{"compound": "orthorhombic SnSi4C", "space_group": "Imm2", "system": "at 8 GPa", "method": "DFT-HSE06", "density of electronic states g(E) within roughly 0.2 eV on either side of the Fermi level [states/eV per atom]": 0.185}
{"compound": "half-Heusler TiIrAs", "space_group": "F-43m", "method": "optB88-vdW", "remark": "without LO-TO splitting", "ω_max(Γ) [cm^-1]": 238}
{"compound": "Nb2Ga", "space_group": "I4/mmm", "method": "DFT (LDA)", "density of electronic states g(E) within roughly 0.2 eV on either side of the Fermi level [states/eV per atom]": 0.964, "⟨v_F⟩ [10⁵ m/s]": 3.009}
{"compound": "1T-platinum disulfide", "system": "under +0.75% shear between [1-100] and [0001]", "method": "SevenNet-l3i5+D3(BJ) (machine-learned potential)", "energy difference ΔE with respect to the unstrained lattice [meV per atom]": 0.089, "shear stress component [GPa]": 0.216}
{"compound": "In6GaAlAs8", "space_group": "R3m", "system": "on the lattice of In6GaAlP8", "method": "HISS+SOC", "theoretical energy band gap [eV]": 1.13}
{"compound": "tetragonal Rh2AlSi", "space_group": "P4/mmm", "method": "MACE-MPA-0 (machine-learned potential)", "formation energy [eV per atom]": -0.87}
{"compound": "tetragonal ZnRhHf4", "space_group": "P4/mmm", "system": "(001) plane strained biaxially by +2%", "method": "DFT-HSE06", "density of electronic states g(E) within roughly 0.2 eV on either side of the Fermi level [states/eV per atom]": 0.418, "energy difference ΔE with respect to the unstrained lattice [meV per atom]": 8.077, "mean biaxial stress (tension positive) [GPa]": 3.684}
{"compound": "epsilon-titanium monoxide", "method": "DFT-HSE06", "remark": "without LO-TO splitting", "ω_max(Γ) [cm^-1]": 605}
{"compound": "rhombohedral RaB2H6", "space_group": "R3m", "method": "PET-MAD-S 1.6 (machine-learned potential)", "lowest Γ-point phonon frequency excluding acoustic modes (imaginary reported as negative) [cm^-1]": 119.1}
{"compound": "tetragonal Rh6ZrSc", "space_group": "P4/mmm", "method": "DFT-HSE06", "density of electronic states g(E) within roughly 0.2 eV on either side of the Fermi level [states/eV per atom]": 0.631}
{"compound": "tetragonal Pb2ZnCdSb4", "space_group": "I-4", "method": "DFT-HSE06", "mean atomic volume [Å^3/atom]": 34.8}
{"compound": "hexagonal RbGe (rubidium germanide)", "space_group": "P-62m", "method": "DFT-r2SCAN", "remark": "doubtful", "low-frequency dielectric constant": 8.2}
{"compound": "hexagonal ordered Si0.5Sn0.5", "space_group": "P-6m2", "system": "(0001) plane strained biaxially by -2%", "method": "PET-OMAD-S (machine-learned potential)", "mean atomic volume [Å^3/atom]": 26.1}
{"compound": "rhombohedral Mg2PI", "space_group": "R3m", "method": "DFT-r2SCAN", "average electron effective mass [mₑ]": 0.47}
{"compound": "rhombohedral Pb3PtSeTe3", "space_group": "R3m", "method": "DFT-PBEsol", "density of electronic states g(E) within roughly 0.2 eV on either side of the Fermi level [states/eV per atom]": 0.434}
{"compound": "CaO2", "space_group": "Pna21", "system": "-3% biaxial strain in the (001) plane, other dimensions held", "method": "HSE06+BSE", "exciton binding energy (lowest direct state) [eV]": 2.537, "first bright exciton energy E_X [eV]": 5.245, "589 nm refractive index with excitonic contributions included": 1.885, "observed": "unstrained CaO2 (tetragonal, I4/mmm): refractive index = 1.895 (at 589 nm)"}
{"compound": "β-aluminum titanate", "system": "+2.4% [010] uniaxial strain, lateral dimensions fixed", "method": "DFT-r2SCAN", "theoretical energy band gap [eV]": 3.45}
{"compound": "TaRhNi2", "space_group": "P4/mmm", "method": "DFT-r2SCAN", "resistivity ρ at 300 K [micro-ohm cm]": 10.8}
{"compound": "trigonal Pt2TiSe4Te2", "space_group": "P-3m1", "system": "under uniaxial strain of +1% in the [11-20] direction", "method": "r²SCAN+rVV10", "magnetic moment per atom [μ_B/atom]": 0.03}
{"compound": "monoclinic Bi2Se3 (bismuth selenide)", "space_group": "P21/m", "method": "DFT-HSE06", "theoretical energy band gap [eV]": 1.41, "observed": "Bi2Se3 (R-3m): band gap = 0.3 eV (298 K)"}
{"compound": "Rb2Ca2SbBi", "space_group": "P4mm", "method": "DFT-HSE06", "formation energy [eV per atom]": -0.86}
{"compound": "hexagonal RhTiGe", "space_group": "P63/mmc", "method": "DFT-r2SCAN", "mean atomic volume [Å^3/atom]": 14.6}
{"compound": "orthorhombic CuAuZr4", "space_group": "Cmmm", "method": "optPBE-vdW", "formation energy [eV per atom]": -0.29}
{"compound": "tetragonal B5N2P2As", "space_group": "I-4m2", "system": "at 2.5 GPa", "method": "DFT-r2SCAN", "remark": "without LO-TO splitting", "ω_max(Γ) [cm^-1]": 950}
{"compound": "tetragonal Si3C", "space_group": "P-4m2", "system": "(001) plane strained biaxially by -0.8%", "method": "DFT-PBEsol", "remark": "doubtful", "ρ × λ parallel to the c axis [10⁻¹⁶ Ω m²]": 65.53}
{"compound": "orthorhombic GaInB2N4", "space_group": "Amm2", "system": "under uniaxial strain of +3.6% in the [010] direction", "method": "DFT (LDA)", "energy difference ΔE with respect to the unstrained lattice [meV per atom]": 11.35, "uniaxial tensile stress (negative in compression) [GPa]": 11.19}
{"compound": "orthorhombic Au3Nb", "space_group": "Pmmn", "method": "DFT-HSE06", "mean atomic volume [Å^3/atom]": 17.2}
{"compound": "Ga5Al2P3Sb4", "space_group": "R3m", "system": "-3% biaxial strain in the (0001) plane", "method": "HSE12s+SOC", "theoretical energy band gap [eV]": 0.00}
{"compound": "WMoPt2", "space_group": "I4/mmm", "system": "on the lattice of WMoRh2", "method": "rMS-RPBEl", "density of electronic states g(E) within roughly 0.2 eV on either side of the Fermi level [states/eV per atom]": 0.867, "⟨v_F⟩ [10⁵ m/s]": 3.731}
{"compound": "tetragonal AlBAs2", "space_group": "P-4m2", "method": "PBEsol on HSE06 bands+SOC", "isotropically averaged electron mobility μ_e at 300 K [cm²/(V s)]": 227.1, "electron mobility in the ab plane at 300 K [cm²/(V s)]": 200.8, "electron mobility along the c axis at 300 K [cm²/(V s)]": 279.8, "electron mobility parallel to the applied stress at 300 K [cm²/(V s)]": 279.8, "μ_n (⊥ stress, avg., 300 K) [cm²/(V s)]": 200.8, "direction-averaged hole drift mobility at 300 K [cm²/(V s)]": 953.4}
{"compound": "rhombohedral Cd5S2SeTe2", "space_group": "R3m", "method": "PET-OMat-S (machine-learned potential)", "remark": "without LO-TO splitting", "ω_max(Γ) [cm^-1]": 270}
{"compound": "trigonal Bi2Mg2Sr", "space_group": "P-3m1", "method": "PET-OMAD-S (machine-learned potential)", "K_0 [GPa]": 38}